DFT results

compound; symmetry; system; functional; remark; result
a-In₂O₃; -; O atom (neighbours In at 2.06 Å (which has 6 O), In at 2.06 Å (6 O), In at 2.10 Å (6 O)), no defects, quench #3, broadening = 1 eV, energy calibrated to expt. ZnO peak; r2SCAN with half a core hole; "such values missed their lab check; a learned potential made the glass"; "onset of the O K-edge absorption (where the cross-section reaches 0.25 Mb) 531.07 eV; centroid of the O K-edge absorption (over 528 to 548 eV) 538.61 eV; peak energy of the O K-edge absorption (1st of 2 peaks) 533.7 eV; peak energy of the O K-edge absorption (2nd of 2 peaks) 540.2 eV"
regular near-interface C-C bond in SiO₂/polar-face 4H-SiC (model 4); -; 1.1 Å into the 4H-SiC from interface 1, the Si face, (0001), of 4H-SiC against SiO2, total charge 0, reaction: C-C + H2 → C-H + H-C; RPBE + transition-state theory with a kT/h prefactor; "one path at one site in one model; not checked against measurements"; "log10 of the zero-point-corrected forward rate per second (at 125 °C) -33.1; log10 of the zero-point-corrected forward rate per second (at 400 °C) -14.1; log10 of the zero-point-corrected reverse rate per second (at 125 °C) -25.0; log10 of the zero-point-corrected reverse rate per second (at 400 °C) -9.3"
(100) face of bare copper; -; ordered monolayer of the phosphonic acid C2H7O3P (R-PO(OH)2 → RPO3H* + ½ H2, R = ethyl); rev-vdW-DF2; "this kind of calculation missed its lab check; at one density or more, a proton has passed between the heads, so the equation gives their average form"; packing density with the lowest energy per molecule (out of 3.94, 4.51 and 5.26) 5.26 molecules/nm²
gaseous IrBr4; -; name: iridium tetrabromide; r2SCAN-D4//ωB97X-D3(BJ); not checked against measurements; anion vertical detachment energy 4.07 eV
wurtzite GaN with Mg on 16.7% of the cation sites and Zr on 16.7% of the cation sites; -; stress-free, one quasi-random Ga32Mg8Zr8N48 cell, single domain; LDA; not checked against measurements; "piezoelectric constant e33 1.97 C/m²; piezoelectric constant e31 -0.54 C/m²; piezoelectric constant e15 -0.32 C/m²; piezoelectric constant e31,f of a clamped film -1.49 C/m²"
(110) surface of tungsten carrying 0.9 Cl per nm² on the terrace; -; etch step *WO2 + *Cl → WO2Cl(g) (the W is an adatom, and takes Cl from the terrace), 1.13 nm² surface cell; RPBE//r2SCAN+rVV10; "not checked against measurements; the open-shell product is less sure"; "reaction energy (to the separated products) 4.28 eV; desorption energy of the gaseous product 3.53 eV; desorption energy of the gaseous product (from its lowest adsorbed form found) 3.89 eV"
gas-phase reaction HfI4 + C6H5OH → Hf(OC6H5)I3 + HI; -; "second reactant: a molecular model of a phenolic hydroxyl; surface modeled: an oxidised carbon mask, or a resist"; transition-state theory with Eckart tunneling on ωB97M-V//ωB97X-D3(BJ); not checked against measurements; "log10 of the rate constant in cm³ molecule⁻¹ s⁻¹ (100 °C, high-pressure limit) -15.8; log10 of the rate constant in cm³ molecule⁻¹ s⁻¹ (200 °C, high-pressure limit) -15.6; log10 of the rate constant in cm³ molecule⁻¹ s⁻¹ (300 °C, high-pressure limit) -15.4; log10 of the rate constant in cm³ molecule⁻¹ s⁻¹ (400 °C, high-pressure limit) -15.2"
a free-standing (001) film of 6 cation layers cut from tetragonal (P42/nmc) ZrO2; -; indexed on a 3.6 × 3.6 × 5.2 Å cell, with 1 × (3 O replaced by 2 N) on each face per 26 Å² cell; HSE06 on r2SCAN+rVV10 geometries; "not checked against measurements; it may have no barrier to the lower form; only metastable"; "surface energy (mean of both faces, relative to the crystal and free NH3 and H2O at 0 K) 4.89 J/m2; energy relative to the bulk monoclinic (P21/c) phase and free NH3 and H2O at 0 K 1410.3 meV per cation; energy change from the bare film (per 3 O replaced by 2 N, taking up NH3 and giving off H2O, negative if favorable) 5.836 eV; magnitude of the difference between its faces' vacuum levels 0.01 eV; change in ionisation energy from the bare film (from the bulk band edge, mean of both faces) -2.16 eV"
amorphous In-Zn oxide (In:Zn = 1:2); -; O atom (bonded to 2 In and 3 Zn at 2.11 to 2.25 Å), defect-free, quenched sample 1; r²SCAN; "such values missed their lab check; a learned potential made the glass"; "quadrupole coupling C_Q of ¹⁷O 2.46 MHz; field-gradient asymmetry η 0.51"
adsorbed CH₂CHCCH₂ on Ir(211); -; -; r2SCAN+rVV10//rev-vdW-DF2; the same calculation in rev-vdW-DF2 missed its lab check; formation energy (against CH4(g) and H2(g)) 2.57 eV
gallium nitride; -; nitrogen–boron complex (Nᵢ–B_Ga), charge +1, spin 1, about Cs symmetry, nucleus: N with 1 N at 1.27 Å, 1 B at 1.61 Å and 1 Ga at 2.12 Å, part of the defect and with the most spin; PBEsol on HSE06 geometries; -; "isotropic ¹⁴N hyperfine coupling a 11.4 MHz; axial ¹⁴N hyperfine coupling b (A∥ = a + 2b) 11.7 MHz; quadrupole coupling eQVzz/h of ¹⁴N 0.87 MHz; net spin on the atom (in its Voronoi cell) 0.755 electrons"
low-density amorphous InGaZnO₄ (4.75 g/cm³); -; "Zn atom (bonded to 4 O; 3.40 Å from the defect) at an O vacancy holding two H (charge 0; as two H on metals; the missing O was bonded to 2 In and 1 Zn; nearest metals In at 2.1 Å, In at 2.5 Å, Zn at 2.5 Å, Zn at 2.6 Å and Zn at 3.7 Å)"; LAK on r2SCAN geometries; "such values missed their lab check; a learned potential made the glass"; quadrupole coupling C_Q of ⁶⁷Zn 14.7 MHz
N vacancy near the interface of pseudomorphic Al₀.₂₅Ga₀.₇₅N on GaN(0001); -; in Al₀.₂₅Ga₀.₇₅N, 1.0 Å from interface 1 (GaN (0001), Ga face, against Al₀.₂₅Ga₀.₇₅N), 4 Ga neighbours; HSE06; "one site in one model; shallow levels aren't counted"; "stable charge with the Fermi level at the VBM of GaN 3 e; stable charge with the Fermi level at the CBM of GaN -1 e"
alpha-silicon nitride; -; nitrogen-site sulfur (S_N), Wyckoff 6c, CN = 3 (Si), d_avg = 1.73 Å; HSE06; -; "distance from the S atom to its nearest neighbour, Si (charge +1) 2.11 Å; displacement of the S atom from the lattice site (charge +1) 0.50 Å; distance from the S atom to its nearest neighbour, Si (charge -1) 2.07 Å; displacement of the S atom from the lattice site (charge -1) 0.37 Å; distance from the S atom to its nearest neighbour, Si (charge -3) 2.23 Å; displacement of the S atom from the lattice site (charge -3) 1.94 Å"
indium phosphide; -; indium-site arsenic (As_In), charge 0, atom: In with 4 P at 2.55 to 2.57 Å, 4.2 Å from the defect; r2SCAN ΔSCF; "such values missed their lab check, which had only other elements; one k-point can split like atoms by about 0.3 eV"; "core-level In 3d binding-energy shift (relative to the perfect crystal) 0.02 eV; initial-state part of the In 3d shift (relative to the perfect crystal) 0.04 eV; final-state (screening) part of the In 3d shift (relative to the perfect crystal) -0.02 eV"
pair of neutral Zn and Ag atoms in vacuum; -; lowest-energy electronic state found; scalar-relativistic r2SCAN; -; "energy of the next electron configuration found above the lowest (0.9 Å apart) 0.41 eV; energy of the next electron configuration found above the lowest (1 Å apart) 0.20 eV; energy of the next electron configuration found above the lowest (1.1 Å apart) 0.31 eV; energy of the next electron configuration found above the lowest (1.2 Å apart) 0.41 eV; energy of the next electron configuration found above the lowest (1.3 Å apart) 0.71 eV; energy of the next electron configuration found above the lowest (1.4 Å apart) 0.93 eV"
alpha-quartz SiO2; P3221; As on Si's site next to P on Si's site, charge +1, spin 1/2, about C1 symmetry, nucleus: As with 4 O at 1.72 to 2.01 Å, part of the defect and with the most spin; DD-PBE0 on HSE06 geometries; this charge is never the stable one; "quadrupole coupling eQVzz/h of ⁷⁵As -112 MHz; net spin on the atom (in its Voronoi cell) 0.399 electrons"
hydroxylated monoclinic HfO2(-111), with 2.3 terminal OH and 2.3 bridging OH per nm²; -; "N atom (in C6H15HfN2; bonded to 2 C and Hf, and to Hf of the surface; N-C 1.46 to 1.49 Å, N-Hf 2.15 Å, N-surface Hf 2.27 Å) of the adsorbed product of the step O-Hf(NEtMe)3* → O-Hf(NEtMe)(NMeCHMe)* + HNEtMe (earlier: Hf(NEtMe)4 binds at O-H and loses NEtMe as HNEtMe), coverage 0.76 per nm²"; r2SCAN on r2SCAN+rVV10 geometries; the product may have lower forms; "Bader charge of N (ground state) -1.28 e; Bader charge of N (with the core hole, counting its charge) -1.20 e; adsorbate's gain of Bader electrons with the core hole (which overstates the charge transfer) 0.26"
amorphous Al₂O₃ with 7.2 OH/nm²; -; reaction GeCl4 → GeCl3* + Cl*, 1.11 nm² supercell; rev-vdW-DF2//r2SCAN+rVV10; "r2SCAN+rVV10 missed its lab check on barriers; a lower path may exist; one patch of a glass that a learned potential made; the saddle may be that of another motion; the slab has a lower form"; transition-state energy (relative to the separated reactants) 0.12 eV
bare Ru(0001); -; "C atom (in C9H9O3Ru; bonded to 2 H, C and Ru) of the adsorbed product of the step Ru(dmbd)(CO)3 → C9H9O3Ru* + H* (Ru(dmbd)(CO)3 dissociates at a C-H bond of one of the diene's methyls; dmbd = 2,3-dimethylbutadiene), coverage 0.99 per nm²"; r2SCAN ΔSCF on r2SCAN+rVV10 geometries; "not checked against measurements; the product may have lower forms"; "core-level C 1s binding-energy shift (relative to C bonded to 2 H, C and Ru in gaseous Ru(dmbd)(CO)3, after adding the adsorbate-free surface's work function) -0.51 eV; initial-state part of the C 1s shift (relative to C bonded to 2 H, C and Ru in gaseous Ru(dmbd)(CO)3, after adding the adsorbate-free surface's work function) 1.91 eV; final-state (screening) part of the C 1s shift (relative to C bonded to 2 H, C and Ru in gaseous Ru(dmbd)(CO)3, after adding the adsorbate-free surface's work function) -2.42 eV"
H₂ on the (211) surface of rhodium precovered with 15.0 hydrogen atoms per nm²; -; surface cell area 1.07 nm²; rev-vdW-DF2; "this method missed its lab check on clean surfaces; a pose with a barely broken bond is lower; an adsorbed state may be short-lived; only a state on top of the layer, and a chemisorbed one may have been missed; it may split as it lands"; adsorption energy (negative if bound) -0.06 eV
amorphous mixed oxide of indium, gallium and zinc in the atomic proportions 5:1:3; -; "O atom (bonded to 3 In; to 4 In without the defect; 2.99 Å from the defect) at interstitial H (charge -1; as a hydroxyl; nearest metals Ga at 2.4 Å, Ga at 2.6 Å, Zn at 2.6 Å, In at 2.7 Å and In at 2.8 Å)"; r²SCAN; "not checked against measurements; a learned potential made the glass; it may ionize in a larger cell; metals trap two of the electrons, and in HSE06 such forms are almost never as stable as charge +1; includes a lasting rearrangement of the glass; without the cell's charged background, about 0.2 eV higher per unit of positive charge; with the core hole its sign may differ"; "initial-state O 1s binding-energy shift (relative to its element's mean in the defect-free film) -0.57 eV; initial-state O 1s binding-energy shift (relative to the same atom without the defect) -0.88 eV"
TiF₂ on the silicon-terminated (021) surface of C49-phase TiSi₂ (lattice parameters a < c < b); -; -; rev-vdW-DF2; "this method missed its lab check; the surface itself rearranges"; formation energy (against Ti(s), HF(g) and H2(g)) -4.01 eV
CsCl-type RuAl Σ3 (111)[11̄0] symmetric tilt boundary with Ni replacing Ru; -; solute coverage 6.49 atoms/nm²; r2SCAN + Landauer transport; "this method missed its lab check on pure metals' clean boundaries; the solute hardly binds there; the solute's site lies off the boundary plane; may not be converged"; "specific resistance added to the clean boundary's -0.59 fΩ m²; specific resistance 0.915 fΩ m²; mean electron reflection probability 55.9 %; Landauer conductance per area 0.6115 ×10¹⁵ S/m²"
FeSi-type ruthenium monosilicide; P2₁3; silicon-site oxygen (O_Si); HSE06; -; "distance from the O atom to its nearest neighbour, Ru (charge 0) 1.99 Å; displacement of the O atom from the lattice site (charge 0) 0.51 Å"
C₂H₆ adsorbed on CH₃-terminated Si(111), with one CH₃ on each top Si atom; -; molecular adsorption, coverage 0.87 nm⁻²; r2SCAN+rVV10; not checked against measurements; adsorption energy (negative if bound) -0.16 eV
gas-phase dissociative electron attachment e⁻ + Ta(NtBu)(OH)2 → Ta(OH)2⁻ + NtBu; -; -; r2SCAN-D4//ωB97X-D3(BJ); not checked against measurements; thermochemical threshold energy at 0 K 5.45 eV
H-covered 4H-SiC(0001) with bilayer steps, apart from the reacting sites; -; "reaction SiHCl3(g) → SiCl3* + H* (dissociative adsorption; SiCl3 goes to the C atom and H to the Si atom) at an atom of a step's edge and the lower terrace's nearest (bare C and bare Si), 2.62 nm² surface cell"; transition-state theory on HSE06-D3(BJ)//r2SCAN+rVV10; r2SCAN+rVV10 missed its lab check on barriers; "log10 of the rate of crossing the barrier in s⁻¹ (from the gas at 1 Torr, per free site, 1100 °C) 3.1; log10 of the rate of crossing the barrier in s⁻¹ (from the gas at 1 Torr, per free site, 1350 °C) 2.9; log10 of the rate of crossing the barrier in s⁻¹ (from the gas at 1 Torr, per free site, 1600 °C) 2.7"
Lu-Ni-Sn compound LuNiSn₄; Cmmm; after r2SCAN structural relaxation, unit cell with a < c < b; r2SCAN with spin–orbit coupling; -; ballistic conductance per area (across the (111) plane) 0.407 ×10¹⁵ S/m²
2L MoS₂ (3R, AbA/BcB); -; 0.5 GPa out-of-plane compression, bottom-to-top site notation, anions capitalized; HSE06 on r2SCAN+rVV10 geometries; not checked against measurements; "valence band maximum relative to the vacuum above (at Γ) -5.942 eV; share of the valence band maximum on layer 1 from the bottom 47 %; share of the valence band maximum on layer 2 from the bottom 53 %; conduction band minimum relative to the vacuum above (at K) -4.280 eV; share of the conduction band minimum on layer 1 from the bottom 100 %; share of the conduction band minimum on layer 2 from the bottom 0.00 %"
nickel disilicide; Fm3̄m; freestanding 0.93 nm thick membrane with (111) surface orientation, made, 9-atomic-layer slab, Si-terminated on both sides, unrelaxed spacing of 0.78 Å to the subsurface Ni layer; PBEsol on rescaled r2SCAN geometries; this method missed its lab check on elements' work functions; work function 4.52 eV
an extra In atom in amorphous W2N; -; relaxed from the largest voids, mean over sites; PBEsol on r2SCAN geometries; "the same calculation in r2SCAN missed its lab check; a learned potential made the glass; other atoms move most in some hops; the glass settled further at some sites; single hops understate the barrier to diffusion"; "barrier of the easiest single hop 2.72 eV; solution energy at the easiest hop's saddle (against bulk In) 3.62 eV"